Simulation summary

compound  symmetry  theory  remark  ΔEf [eV/atom]
Sc4RhNi2  No. 166  hybrid DFT (HSE06)  doubtful: it includes the strain energy of another functional's geometry  -0.64
In3GaS6  No. 1  DFT-PBEsol  -  -0.57
Mn5Al  Cmmm  TM  doubtful: it includes the strain energy of another functional's geometry  -0.09
Zr2SnPt3Se6Te6  No. 8  r²SCAN+D3(BJ)  -  -0.63